Calculated properties

When the reaction Mo(cht)(CO)2* + H2 → Mo(cht)(CO)(H2)* + CO (with further changes of bonds) on amorphous HfO2 with 6.7 OH per nm², carrying the product of Mo(cht)(CO)3 → Mo(cht)(CO)2* + CO (1.19 nm² cell) is calculated with HSE06-D3(BJ)//r2SCAN+rVV10 (remark: not checked against measurements; one patch of a glass that a learned potential made; other bonds change too; the precursor's own reaction is doubtful; the reference surface relaxed to a lower form; the surface rearranged as it relaxed), the reaction energy from the separated reactants to the separated products is 1.30 eV and the desorption energy of the gaseous by-product is 0.02 eV.

When MoO2Cl2 adsorbed on a full inhibitor layer of octylphosphonic acid (bound by OctPO3H2 → PC8H18O3* + ½ H2; 5.9 per nm²), less one molecule per cell, on pristine Mo(110) (1.54 nm² supercell) is calculated with optB88-vdW//r2SCAN+rVV10 (remark: not checked against measurements; it binds more strongly between the inhibitors; the reference layer relaxed to a lower form), the adsorption energy for molecular (undissociated) adsorption, negative if favorable is -0.98 eV.

We ran r2SCAN+rVV10 on the reaction HfCl4 → HfCl4* (between the inhibitors) at a full inhibitor layer of phenylphosphonic acid (bound by PhPO3H2 → PC6H6O3* + ½ H2; 4.7 per nm²), less one molecule per cell, on pristine Cu(111) (1.48 nm² supercell) (remark: not checked against measurements; the inhibitors move aside, over an unknown barrier; the top may be a constrained point on the way into the layer) and found that its transition-state energy relative to the separated reactants is -0.31 eV and its activation barrier from the adsorbed state is 0.31 eV.

We ran r2SCAN+rVV10 on the reaction O-H* + Hf(NMe2)4 → O-Hf(NMe2)3* + HNMe2 (Hf(NMe2)4 = tetrakis(dimethylamido)hafnium) at a full inhibitor layer of (dimethylamino)trimethylsilane (bound by SiMe3(NMe2) + H* → SiC3H9* + C2H7N; 2.8 per nm²) on hydroxylated wurtzite ZnO(0001), with 5.6 bridging OH per nm² (1.44 nm² cell) (remark: not checked against measurements; the polar slab has an unscreened field) and found that its transition-state energy relative to the separated reactants is 2.29 eV, its activation barrier from the adsorbed state is 2.85 eV, its transition-state energy difference between the inhibited and uninhibited surfaces (inhibited − uninhibited, each at its best site) is 5.31 eV, its reaction energy with the products still adsorbed, referenced to the separated reactants is 1.50 eV and its reaction energy from the separated reactants to the separated products is 0.86 eV.

We ran transition-state theory on r2SCAN+rVV10 on the reaction [C6H5O]* + HfCl4 → Cl* + [C6H5O]HfCl3 at a full inhibitor layer of phenol (bound by phenol → C6H5O* + H*; 1.7 per nm²), less one molecule per cell, on amorphous Si$_{3}$N$_{4}$ film surface with NH$_{2}$ and NH site densities of 4.3 and 4.3 nm⁻², respectively (10 Pa gas pressure, 1.16 nm² cell) (remark: not checked against measurements; an unconfirmed saddle; its edge-sharing tetrahedra may be unusually reactive; one patch of a glass that a learned potential made; the slab has a lower form; with estimated vibrations) and found that its log10 of the first-order pre-exponential factor for reaction of the adsorbed species in s⁻¹ at 250 °C is 13.1 and its log10 k$_{fwd}$ (k$_{fwd}$ in s⁻¹, adsorbed reactant) at 250 °C is -9.0.

We ran transition-state theory on optB88-vdW//r2SCAN+rVV10 on (ethylcyclopentadienyl)(pyrrolyl)ruthenium adsorbed on a full inhibitor layer of butanethiol (bound by BuSH → C4H9S* + ½ H2; 5.6 per nm²), less one molecule per cell, on clean (100) surface of TiN (10 Pa gas pressure, 1.78 nm² cell) (remark: not checked against measurements; the reference layer relaxed to a lower form; with estimated vibrations) and found that its log10 θ$_{eq}$ of the intact molecule at 250 °C, neglecting reactions is -7.9.

When the reaction [C5H7O2]* + CoCp(CO)2 → [C5H7O2]Co(C5H5)(CO)* + CO (CoCp(CO)2 = dicarbonyl(cyclopentadienyl)cobalt) at a full inhibitor layer of acetylacetone (enol) (bound by Hacac → C5H7O2* + ½ H2; 2.7 per nm²), less one molecule per cell, on bare Co(0001) (1.47 nm² cell) is calculated with r2SCAN+rVV10 (remark: not checked against measurements; from a constrained structure, not a true saddle), the transition-state energy relative to the separated reactants is -1.35 eV and the activation barrier from the adsorbed state is 0.93 eV.

We ran transition-state theory on HSE06-D3(BJ)//r2SCAN+rVV10 on H2 adsorbed on amorphous WO3 with 4.1 OH per nm² (a model of tungsten's native oxide), carrying the product of O-H* + Ru(C6H6)(chd) → O-Ru(C6H6)(chd·H)* (10 Pa gas pressure, 1.46 nm² cell) (remark: not checked against measurements; one patch of a glass that a learned potential made) and found that its log10 θ$_{eq}$ of the intact molecule at 250 °C, neglecting reactions is -6.8.

When the reaction Ru(tmm)(CO)3 → C7H5O3Ru* + H* (by C-H scission; Ru(tmm)(CO)3 = tricarbonyl(trimethylenemethane)ruthenium) on bare Rh(111) (0.99 nm² cell) is calculated with rev-vdW-DF2//r2SCAN+rVV10 (remark: r2SCAN+rVV10 missed its lab check on barriers; its electronic state is in doubt; other bonds change too; r2SCAN+rVV10's magnetism here may be an artefact), the transition-state energy relative to the separated reactants is -2.87 eV and the largest barrier from a minimum on the path itself is 0.27 eV.

We ran transition-state theory on r2SCAN+rVV10 on the reaction MoO2(acac)2 → C10H13MoO6* + H* (by C-H scission; MoO2(acac)2 = bis(acetylacetonato)dioxomolybdenum) at a full inhibitor layer of (dimethylamino)trimethylsilane (bound by SiMe3(NMe2) → SiC5H14N* + ½ H2; 2.0 per nm²), less one molecule per cell, on pristine W(110) (10 Pa gas pressure, 1.48 nm² cell) (remark: not checked against measurements; with estimated vibrations) and found that its log10 of the site-normalized net reaction rate in s⁻¹ at 150 °C, with competing channels neglected is 4.2, its log10 of the site-normalized net reaction rate in s⁻¹ at 250 °C, with competing channels neglected is 4.1 and its log10 of the site-normalized net reaction rate in s⁻¹ at 350 °C, with competing channels neglected is 4.1.

We ran r2SCAN+rVV10 on the reaction O-H* + Zr(NMe2)4 → O-Zr(NMe2)3* + HNMe2 (Zr(NMe2)4 = tetrakis(dimethylamido)zirconium) on disordered RuO$_{2}$/Ru(0001) with 3.8 OH nm⁻², a stand-in for ruthenium's native oxide (1.57 nm² supercell) (remark: one patch of a glass that a learned potential made) and found that its d$_{TS}$(H–N) of the bond formed in the reaction is 1.40 Å, its d$_{TS}$(Zr–O) of the bond formed in the reaction is 2.06 Å, its O–H separation at the saddle point for the bond that breaks is 1.15 Å, its Zr–N separation at the saddle point for the bond that breaks is 2.18 Å, its lower limit on the imaginary-mode wavenumber at the TS is 724 cm-1 and its zero-point energy correction to the transition-state energy relative to the separated reactants is 0.07 eV.

We ran transition-state theory on optB88-vdW//r2SCAN+rVV10 on the reaction O-H* + Ru(cymene)(chd) → O-Ru(cymene)(chd·H)* (Ru(cymene)(chd) = (1,3-cyclohexadiene)(p-cymene)ruthenium) on amorphous Ta2O5 with 4.7 OH per nm² (1.27 nm² cell, gas at 10 Pa) (remark: r2SCAN+rVV10 missed its lab check on sticking probabilities; a lower path may exist; one patch of a glass that a learned potential made; other bonds change too; the slab has a lower form) and found that its base-10 logarithm of the reverse rate coefficient in s⁻¹ at 250 °C is 8.5.

When MoCl5 adsorbed on a full inhibitor layer of (dimethylamino)trimethylsilane (bound by SiMe3(NMe2) + H* → SiC3H9* + C2H7N; 2.5 per nm²), less one molecule per cell, on alpha-cristobalite SiO$_{2}$(101) with 4.9 surface hydroxyls per nm² present as single silanols (1.63 nm² supercell) is calculated with HSE06-D3(BJ)//r2SCAN+rVV10 (remark: not checked against measurements), the adsorption energy for molecular (undissociated) adsorption, negative if favorable is -0.92 eV.

We ran optB88-vdW//r2SCAN+rVV10 on MoO2Cl2 adsorbed on a full inhibitor layer of (dimethylamino)trimethylsilane (bound by SiMe3(NMe2) + H* → SiC3H9* + C2H7N; 2.3 per nm²), less one molecule per cell, on hydroxylated rutile SnO$_{2}$ (110) slab with 4.7 terminal OH/nm² and 4.7 bridging OH/nm² (1.29 nm² supercell) (remark: not checked against measurements; sensitive to the slab's thickness) and found that its adsorption energy for molecular (undissociated) adsorption, negative if favorable is -0.84 eV.

We ran r2SCAN+rVV10 on the reaction Ru(PhEt)(Et-chd) → Ru(PhEt)* + Et-chd (Ru(PhEt)(Et-chd) = (1-ethyl-1,4-cyclohexadiene)(ethylbenzene)ruthenium) on clean a-Al$_{2}$O$_{3}$ surface (1.11 nm² supercell) (remark: not checked against measurements; one patch of a glass that a learned potential made) and found that its reaction energy with the products still adsorbed, referenced to the separated reactants is -0.68 eV and its reaction energy from the separated reactants to the separated products is 0.25 eV.

We ran r2SCAN+rVV10 on PH3 adsorbed on (2×1)-reconstructed Si$_{0.5}$Ge$_{0.5}$(100) with each dimer atom capped by one Cl (1.22 nm² supercell) (remark: one random arrangement of the alloy) and found that its shortest distance from the molecule's P to the surface's Cl is 3.57 Å.